{"formula": "Fe2CoGe", "sg": "F-43m", "case": "Ga incorporated on the Co sublattice (Ga_Co), 1 out of 8", "xc": "DFT-r2SCAN", "D(E) averaged from about 0.4 eV below to about 0.4 eV above EF [states/eV per atom]": 0.512, "spin polarisation near the Fermi level [%]": -21.75, "net spin magnetization integrated over the cell [Bohr magnetons]": 45.09, "maximum spin magnetic moment on a single atom [Bohr magnetons]": 2.848}
{"formula": "Ta5C2N3", "sg": "Cm", "case": "neutral Ta vacancy (V_Ta) (site 1 of 5), relative to the pure elements, supercell of 30 atoms", "xc": "vdW-DF3-opt1", "remark": "doubtful: it includes the strain energy of another functional's geometry", "defect formation energy [eV]": 4.20}